DFT results

## Ti2SiGe3 (No. 7)
MACE-MPA-0 (machine-learned potential) results
total-energy difference E − E(ordered C2): -3.626 meV per atom

## Sc3InGa2N6 (No. 15)
hybrid DFT (HSE06) results
remark: doubtful: it includes the strain energy of another functional's geometry
total-energy difference E − E(ordered C2): -6.927 meV per atom

## SnGeTe2 (No. 12), R-3m configuration
DFT-PBEsol results
total-energy difference E − E(ordered C2): -6.127 meV per atom

## Ga2Al2NP3 (No. 42)
GFN1-xTB (tight binding) results
total-energy difference E − E(ordered C2): 3.206 meV per atom

## InGaAs2 (No. 1)
LAK results
remark: doubtful: it includes the strain energy of another functional's geometry
total-energy difference E − E(ordered C2): 0.241 meV per atom

## Nb4AsP3 (No. 9), Cc site ordering, fraction of unlike pairs = 38%
DFT-PBE results
total-energy difference E − E(ordered C2): -5.371 meV per atom

## ScGaN2 (C2/m)
DFT-PBE results
total-energy difference E − E(ordered C2): -4.923 meV per atom

## CdIn2Se2Te2 (No. 40)
DFT (LDA) results
remark: doubtful: it includes the strain energy of another functional's geometry
total-energy difference E − E(ordered C2): 16.54 meV per atom

## LuScTi2O7 (No. 12)
DFT-PBEsol results
total-energy difference E − E(ordered C2): -2.316 meV per atom
harmonic mean of the directional hole effective masses: 1.342 m_e

## Cd2Sn2AsP3 (Fmm2)
PET-OMAD-S (machine-learned potential) results
total-energy difference E − E(ordered C2): 16.67 meV per atom

## Nb3AsP2 (No. 9)
DFT-PBEsol results
total-energy difference E − E(ordered C2): 1.741 meV per atom

## TaNbP2 (No. 44)
DFT-PBEsol results
total-energy difference E − E(ordered C2): -0.360 meV per atom